Computed values

- Cd2OSe in Pnma: HSE06 hybrid DFT formation energy -0.80 eV atom⁻¹